| Formula | Space group | Case | Theory | Remark | Result | expt. |
|---|---|---|---|---|---|---|
| Al$_5$P$_3$As$_2$ | No. 5 | - | evGW0@r2SCAN | - | calculated largest energy gap near the Fermi level 2.182 eV; calculated E$_{gap}$ (HOMO-LUMO) 2.182 eV | - |
| Pt$_3$VS$_4$Se$_4$ | - | platinum-site indium (next to 3 S and 3 Se) in a sheet, 1 in every 9 substituted | DFT (r2SCAN) | - | calculated largest energy gap near the Fermi level 0.529 eV; calculated E$_{gap}$ (HOMO-LUMO) 0.529 eV | - |
| Ga$_3$P$_2$As | No. 9 | neutral arsenic-on-gallium antisite (site 2 of 3), 36 atoms per supercell | hybrid DFT (HSE06) | doubtful | calculated largest energy gap near the Fermi level 0.714 eV | - |
| Ga7AlP6As2 | Cmm2 | B substituting for Ga (site 5 of 5), 7.14% B | SCAN | - | calculated largest energy gap near the Fermi level 1.443 eV; calculated E$_{gap}$ (HOMO-LUMO) 1.443 eV | - |
| SnSrO$_3$ | No. 74 | strontium-site barium, x_Ba = 12.5% | SG4 | - | calculated largest energy gap near the Fermi level 1.749 eV; calculated E$_{gap}$ (HOMO-LUMO) 1.749 eV | undoped SnSrO3 (orthorhombic perovskite, Pnma): band gap 4.27 eV (indirect) |
| BeMgSe$_2$ | No. 122 | selenium-site iodine, 1 in every 16 substituted | hybrid DFT (HSE06) | - | calculated largest energy gap near the Fermi level 3.201 eV; calculated E$_{gap}$ (HOMO-LUMO) 0.000 eV | - |
| Rb<sub>2</sub>PbSnF<sub>6</sub> | R3 | Cl replacing F (next to 1 Sn), 1 in 24 | MS-PBEl | - | calculated largest energy gap near the Fermi level 3.623 eV; calculated E$_{gap}$ (HOMO-LUMO) 3.623 eV | - |
| MgLiKO$_2$ | No. 12 | lithium-site cadmium, 1 in every 6 substituted | r2SCAN+rVV10 | - | calculated largest energy gap near the Fermi level 2.896 eV; calculated E$_{gap}$ (HOMO-LUMO) 0.000 eV | - |
| V$_2$MgP$_2$O$_{10}$ | No. 12 | neutral oxygen-site vacancy (site 1 of 4), 30 atoms per supercell | r2SCAN0 | doubtful | calculated largest energy gap near the Fermi level 2.801 eV | - |
| M-TaGdO$_4$ | - | tantalum-site rhodium, 1 in every 4 substituted | HLE17 | doubtful | calculated largest energy gap near the Fermi level 0.656 eV; calculated E$_{gap}$ (HOMO-LUMO) 0.553 eV | - |
| BiCdCsBr$_6$ | No. 149 | cadmium-site mercury, 1 in every 6 substituted | hybrid DFT (HSE06) | - | calculated largest energy gap near the Fermi level 3.721 eV; calculated E$_{gap}$ (HOMO-LUMO) 3.721 eV | - |
| In3Al3PAs5 | Pm | - | hybrid DFT (HSE06) | - | calculated largest energy gap near the Fermi level 1.433 eV; calculated E$_{gap}$ (HOMO-LUMO) 1.433 eV | - |